ZrB₂ (P6/mmm), cleavage fracture on (0001) planes, AlB₂-type lattice, fracture surfaces ending in Zr and B respectively, their top layers 1.78 Å apart in the bulk by r2SCAN meta-GGA (remark: r2SCAN probably overstates the clean faces' magnetism) -> energy per unit area to pull the two half-crystals rigidly apart by 1.05 Å 4.042 J/m2, energy per unit area to pull the two half-crystals rigidly apart by 1.4 Å 5.408 J/m2, energy per unit area to pull the two half-crystals rigidly apart by 1.9 Å 6.814 J/m2, energy per unit area to pull the two half-crystals rigidly apart by 2.6 Å 7.694 J/m2, energy per unit area to pull the two half-crystals rigidly apart by 3.6 Å 8.054 J/m2, decohesion energy for complete rigid separation 8.252 J/m2
gas-phase reaction Rh(EtCp)(CO)2 → Rh(CO)2 + EtCp by CCSD(T)//PBE0-D3(BJ) (remark: not checked against measurements) -> reaction enthalpy ΔrH at T = 298 K 393.6 kJ mol⁻¹
amorphous phase of CaMgSi₂O₆, reaction Ca-O + H2O → Ca-OH + H-O of one molecule with one Ca-O bond, at one 2.45 Å bond picked for a low transition state and for a low product, with the attacked Ca bonded to 5 O, and the leaving O to 1 Si, 1 Mg and 1 Ca at angles of 98° and 137° to the bond by r2SCAN on r2SCAN+rVV10 geometries (remark: the same calculation in r2SCAN+rVV10 missed its lab check on reaction energies; a learned potential made the glass; other bonds change too; the search is unsure in glasses with a metal) -> energy of the product minus that of the free molecule plus the empty glass -0.99 eV
amorphous Ta2O5 with 4.7 OH per nm², MoCl5 adsorbed on a full inhibitor layer of aniline (bound by aniline + OH* → C6H6N* + H2O; 3.9 per nm²), less one molecule per cell,, 1.27 nm² cell, gas at 10 Pa by transition-state theory on HSE06-D3(BJ)//r2SCAN+rVV10 (remark: not checked against measurements; one patch of a glass that a learned potential made; the adsorbed precursor is ionized, so this holds only at about one per cell; the slab has a lower form; with estimated vibrations) -> lg θeq for molecular adsorption at 400 °C, with no reactions considered -3.8
single Ru atom on free-standing monolayer 1H-MoS₂ with a V_MoS6 vacancy complex (one Mo and its six S neighbours missing), as adsorbed by r2SCAN+rVV10 (remark: this method missed its lab check) -> absolute out-of-plane displacement from the sheet mid-plane 0.00 Å
interstitial Ru in amorphous HfAl₂O₅, total charge +1, EF halfway between the band edges, sample mean over cells with the metal at each cell's lowest-energy site by DD-PBE0 on r2SCAN geometries (remark: not checked against measurements; a learned potential made the glass; the glass settled further in some cells) -> E_sol vs. isolated Ru atom -2.63 eV
Al₃Ta (I4/mmm), Vac_Al, TiAl3 prototype (D022), site multiplicity 2, site point group 4/mmm by RPBE + dilute-defect thermodynamics with r2SCAN vibrations (remark: the same calculation in r2SCAN missed its lab check on diffusion in compounds) -> base-10 logarithm of the equilibrium number of defects per lattice site at 400 °C in the stoichiometric compound -10.2, log₁₀ of the thermal-equilibrium defect concentration per lattice site at 400 °C for an 0.2 at.% Al excess -12.0, log₁₀ of the thermal-equilibrium defect concentration per lattice site at 400 °C for an 0.2 at.% Ta excess -8.8
LaIr₂B₂C (I4/mmm), geometry optimized at the r²SCAN level by GGA-PBEsol -> average Fermi velocity 5.75 ×10⁵ m/s
p(2×2) buckled-dimer reconstruction of clean Si(100), band of the rock of CH3 bonded to C (mixed with the C-C stretch of CH3 bonded to C; N-C stretch of CH3 bonded to N; the 3rd highest in wavenumber of 4 such; 2 modes per cell) at the reacting site after the step Hf(NEtMe)4 → Hf(NEtMe)3* + NEtMe*, computational cell 1.2 nm² in area by r2SCAN+rVV10 (remark: the product may have lower forms) -> harmonic vibrational frequency of the band's lowest mode 1000 cm-1, maximum harmonic wavenumber among the band's modes 1019 cm-1, harmonic infrared absorption frequency for surface-normal polarisation 1011 cm-1, ν̃_harm for in-plane polarised light 1016 cm-1
C11b MoSi₂ (112)[11̄0] symmetric tilt GB with Mg on Si sites, solute concentration per unit boundary area: 1.22 nm⁻² by r2SCAN meta-GGA (remark: not checked against measurements) -> lowest segregation energy relative to the same kind of site in bulk MoSi₂ (negative if bound) -0.50 eV
MgO (Fm3̄m), Hᵢ, defect charge -1, carrier-phonon scattering not included by HSE06 (partly with r2SCAN force constants) + T-matrix and Boltzmann transport (remark: the same calculation in r2SCAN missed its lab check on dopants that give free carriers; the defect's scattering is probably a little low) -> κph (T = 300 K, n_def = 1 × 10¹⁷ cm⁻³) 54.8 W/m·K, κph (T = 300 K, n_def = 1 × 10¹⁸ cm⁻³) 54.6 W/m·K, lattice thermal conductivity κl (300 K, 1e19 defects/cm³) 52.7 W/m·K, κph (T = 300 K, N_def = 1 × 10²⁰ cm⁻³) 41.3 W/m·K, phonon thermal conductivity at room temperature and a defect density of 1 × 10²¹ cm⁻³ 19.8 W/m·K
pristine amorphous HfO₂, butanethiol adsorbed, lateral cell area 1.19 nm², under 10 Pa of gas by transition-state theory on rev-vdW-DF2//r2SCAN+rVV10 (remark: this method missed its lab check on desorption; one patch of a glass that a learned potential made) -> lg θeq for molecular adsorption at 250 °C, with no reactions considered -0.7
the reaction O2* → 2 O* on Ir(111) precovered with 2.9 CH2CHCH2 per nm², 1.03 nm² cell by harmonic transition-state theory on rev-vdW-DF2 (remark: this method missed its lab check on clean surfaces' barriers) -> log10 of the forward rate constant in s⁻¹ at 200 °C 12.4, log10 of the forward rate constant in s⁻¹ at 300 °C 12.5, log10 of the forward rate constant in s⁻¹ at 400 °C 12.6, lg(k_rev/s⁻¹) at 300 °C, site-normalised, unit coverages -7.7
the aqueous conversion of [CrCl(H2O)4]⁺ (square pyramidal, quintet) to [CrCl(H2O)5]⁺ (octahedral, quintet), balanced by liquid water by ωB97M-V/SMD//B3LYP-D4 with 12 explicit outer waters and a learned potential's vibrations (remark: not checked against measurements; unsure by about 10 kJ/mol) -> ΔG⦵ at 25 °C 6.0 kJ mol⁻¹
wurtzite GaN with Ge on 18.8% of the cation sites and compensating vacancies on 6.25% of the cation sites, stress-free, one quasi-random Ga36Ge9N48 cell, single domain by r2SCAN+rVV10 -> clamped-ion e33 -0.80 C/m2, e33^int 1.59 C/m2, C33 (clamped-ion) 461 GPa
Ti-doped antipolar orthorhombic Pbca ZrO₂ with 3.12% of the cation sites occupied by Ti, fully relaxed, single Zr₃₁TiO₆₄ SQS by r2SCAN+rVV10 -> average volume per cation 33.46 Å3
amorphous InGaZnO4 of low density (4.75 g/cm³), Ga atom (bonded to 4 O; 3.27 Å from the defect) at an O vacancy (charge 0; the missing O was bonded to 1 In and 2 Ga; nearest metals In at 1.6 Å, Ga at 1.6 Å, Ga at 2.5 Å, Ga at 3.3 Å and Ga at 3.6 Å) by r2SCAN meta-GGA (remark: not checked against measurements; a learned potential made the glass; includes a lasting rearrangement of the glass; with the core hole its sign may differ) -> ΔEB(Ga 1s, initial state) with respect to the pristine-film Ga average -0.36 eV, initial-state chemical shift of the Ga 1s XPS binding energy from the same atom's defect-free value -0.35 eV
EtOH adsorbed on chlorinated rutile TiO2(110), with 2.6 terminal Cl and 2.6 bridging Cl per nm², molecularly adsorbed at 0.87 per nm² by r2SCAN+rVV10 (remark: not checked against measurements; depends on the slab's thickness) -> adsorption energy, negative when adsorption is favourable -1.62 eV
surface reaction SiIOCH₃_ads → CH₃O_ads + SiI_ads on TaSi₂(101̄2), Si termination by harmonic transition-state theory on r2SCAN+rVV10//rev-vdW-DF2 (remark: the same calculation in rev-vdW-DF2 missed its lab check on barriers; a pose with a barely broken bond is lower) -> log10 of the forward rate constant in s⁻¹ at 200 °C 12.6, log10 of the forward rate constant in s⁻¹ at 300 °C 12.6, log10 of the forward rate constant in s⁻¹ at 400 °C 12.7
BAs (F4̄3m), under (111)[112̄] shear, all other stress components relaxed by r2SCAN meta-GGA -> relative volume change at 21% shear strain -0.2 %, relative volume change at 24.5% shear strain -0.4 %, relative volume change at 28% shear strain -0.7 %, relative volume change at 31.5% shear strain -0.9 %, relative volume change at 35% shear strain -1.3 %, relative volume change at 38.5% shear strain -1.5 %
a single Ru adatom at an A step (with a square microfacet), with Ag in every third site of its edge, of Ru(0001) by transition-state theory on r2SCAN+rVV10 with PBEsol's prefactor (remark: this method missed its lab check on barriers; the adatom is metastable, as it's lower once it enters or rearranges the surface; the slab's magnetism may be an artefact; the added element's arrangement is assumed) -> hopping rate per path along the step edge, at its foot, at 25 °C 1.9e-11 s⁻¹, hopping rate per path along the step edge, at its foot, at 100 °C 9.7e-07 s⁻¹, hopping rate per path along the step edge, at its foot, at 250 °C 0.23 s⁻¹, hopping rate per path along the step edge, at its foot, at 400 °C 220 s⁻¹
RhSi (Pnma), jump of one host Si atom into a neighboring Si vacancy, 3.09 Å jump with fractional vector 0, -1, 0 by GGA-PBEsol (remark: not checked against measurements; the jump passes through an intermediate minimum) -> migration energy Em 0.95 eV
clean copper (100) surface, ordered monolayer of the thiol C4H10S (R-SH → RS* + ½ H2, R = butyl), 5.26 molecules per square nanometre, with 2 in the computational cell by r2SCAN+rVV10 on rev-vdW-DF2 geometries (remark: this kind of calculation missed its lab check; without the metal adatoms that real thiolates bind; such changes were mostly too negative) -> Φ_coated − Φ_uncoated -1.84 eV
amorphous oxide with a metal composition of In:Ga:Zn = 1:1:4, Ga atom (bonded to 4 O; 3.53 Å from the defect) at interstitial H (charge -1; as a hydroxyl; nearest metals Zn at 2.2 Å, Zn at 2.7 Å, In at 2.7 Å, Zn at 2.7 Å and Zn at 2.8 Å) by r2SCAN meta-GGA (remark: not checked against measurements; a learned potential made the glass; it may ionize in a larger cell; metals trap two of the electrons, and in HSE06 such forms are almost never as stable as charge +1; without the cell's charged background, about 0.2 eV higher per unit of positive charge; with the core hole its sign may differ) -> ΔEB(Ga 1s, initial state) with respect to the pristine-film Ga average -0.16 eV, initial-state chemical shift of the Ga 1s XPS binding energy from the same atom's defect-free value -0.04 eV
the gas-phase dissociation IrCp(CO) → IrCp + CO by r2SCAN-D4//ωB97X-D3(BJ) (remark: not checked against measurements; a ground state's spin is unsure) -> bond dissociation energy at 0 K 3.31 eV
bare W(110) surface, C atom (in C4F3; bonded to F and C, and to 3 W of the surface) of reacted hexafluorobutadiene (split into 3 × F (on W) and C4F3 (on W)), areal coverage of 0.88 per square nanometer by PBEsol ΔSCF on r2SCAN+rVV10 geometries (remark: its lab check passed, but had no case like this; other products may be lower) -> C 1s XPS peak position on a Fermi-referenced binding-energy scale calibrated with one measured line 285.88 eV
amorphous oxide with a metal composition of In:Ga:Zn = 2:1:1, O atom (bonded to 2 In and 1 Zn; 3.44 Å from the defect) at an O vacancy holding one H (charge -1; as H on metal; the missing O was bonded to 3 In and 1 Zn; nearest metals Ga at 1.6 Å, In at 1.7 Å, In at 2.4 Å, Zn at 3.0 Å and In at 3.6 Å) by r2SCAN meta-GGA (remark: such values missed their lab check; a learned potential made the glass; metals trap two of the electrons, and in HSE06 such forms are almost never as stable as charge +1) -> ¹⁷O quadrupole coupling constant (C_Q) 4.10 MHz, asymmetry parameter of the nuclear quadrupole interaction 0.70
gaseous Pt(CO)2⁻, doublet, anion of: dicarbonylplatinum by ωB97X-D3(BJ) -> zero-point energy 0.410 eV, lowest harmonic frequency 53 cm-1, highest harmonic frequency 2012 cm-1
B2 RuAl, In_Al by RPBE (remark: not checked against measurements) -> defect relaxation volume 7.4 Å3, dE_f/dε for biaxial strain in the (001) plane, tension positive -95 meV/%, dE_f/dε (uniaxial stress ∥ [100], tensile ε > 0) -32 meV/%
c-Si (Fd-3m) at a substitutional N doping level of 9.2×10²⁰ cm⁻³ (atomic fraction 1.85%), neutral impurities periodically arranged on sites of 3m symmetry, undoped crystal's r2SCAN cell dimensions, no spin-orbit interaction by TASK on r2SCAN geometries (remark: not checked against measurements; another form is close in energy, and other methods may prefer it; other states lie between the host-like edges) -> calculated energy gap change due to doping, between the band edges of host character 0.042 eV
O₂_i molecule in a-In-Ga-Zn-O at an In:Ga:Zn atomic ratio of 1:1:2, at a void-edge site hosting molecular O₂ (S = 1) at q = 0, neither O coordinated to a metal by HSE06 hybrid DFT (remark: a learned potential made the glass; not checked against measurements, and a related check on crystals missed; one site in one model) -> (2-/0) charge transition level below the CBM 0.32 eV, (-/0) charge transition level below the CBM 0.57 eV, (2-/-) charge transition level below the CBM 0.07 eV
amorphous oxide with a metal composition of In:Ga:Zn = 1:3:6, Zn atom (with a share of the trapped electrons; neighbours O at 1.97, 2.00 and 2.01 Å; nearest metal Zn at 2.60 Å; 3.12 Å from the defect) at an O vacancy holding one H (charge -1; as H on metal; the missing O was bonded to 1 Ga and 3 Zn; nearest metals Ga at 1.7 Å, Zn at 2.0 Å, Zn at 2.7 Å, Zn at 3.1 Å and Zn at 3.2 Å) by HSE06 on r2SCAN geometries (remark: such values missed their lab check; a learned potential made the glass; it may ionize in a larger cell; metals trap two of the electrons, and in HSE06 such forms are almost never as stable as charge +1) -> ⁶⁷Zn quadrupole coupling constant (C_Q) -9.5 MHz, asymmetry parameter of the nuclear quadrupole interaction 0.44